DFT results

Crystal, Space group, Case, Theory, Remark, Result, observed
monoclinic AgCuCr2O4, #12, "+6.75% shear, axes [100] and [010]", GGA-PBEsol, -, mean nearest-neighbour distance 1.941 Å; shortest O–neighbor distance in the first coordination shell 1.892 Å; distance from O to its farthest first-shell neighbor 2.035 Å, -
aluminum monoselenide, -, 2D sheet, LDA, doubtful, CBM effective mass 0.49 m₀, -
rhombohedral KLiBi2O6, #146, -, GGA-PBEsol, -, calculated electronic band gap 0.3 eV, -
fcc indium, -, -, LDA, -, density of states within about 0.2 eV of the Fermi energy 0.442 states/eV per atom; average Fermi velocity 14.72 10⁵ m/s; energy relative to bcc -11.75 meV atom⁻¹; shear modulus (VRH average) 3.75 GPa; E_Hill 10.98 GPa; Voigt-Reuss-Hill Poisson ratio ν_VRH 0.464, "In (I4/mmm): Poisson's ratio 0.46 (298 K); In (face-centred tetragonal, I4/mmm): shear modulus 3.73 GPa, Young's modulus 10.8 GPa"
monoclinic WAlB3, #8, -, SevenNet-0 (machine-learned potential), -, lowest zone-center optical phonon frequency (negative if imaginary) 178.1 cm-1, -
hexagonal WCrSe4, #187, "+3% shear, axes [1-100] and [0001]", rev-vdW-DF2, -, ΔE vs. the undeformed cell 0.857 meV atom⁻¹; shearing stress (τ) 0.450 GPa, -
monoclinic Pb3As2O8, #5, -, GGA-PBE, doubtful: it includes the strain energy of another functional's geometry, ΔHf -1.2 eV/atom, "Pb3As2O8 (phase not stated): formation enthalpy -1.4193 eV/atom (single crystal, 298.15 K)"
cubic ordered NiIn1.25Ga0.75, #215, -, LDA, doubtful, density of states within about 0.4 eV of the Fermi energy 0.403 states/eV per atom, -
wurtzite ZnO, P63mc, -, HSE06@PBE, -, calculated electronic band gap 2.5 eV, "band gap 3.3 eV (adamantine, 300 K)"
trigonal Ge7C, #156, -, revTPSS, -, density of states within about 0.2 eV of the Fermi energy 0.079 states/eV per atom, -
tetragonal SrBaHf2O6, #123, -, LAK, -, calculated min. direct gap 4.782 eV, -
CaF2-type PtGa2, -, -, vdW-DF-cx, -, lowest zone-center optical phonon frequency (negative if imaginary) 159.8 cm-1, -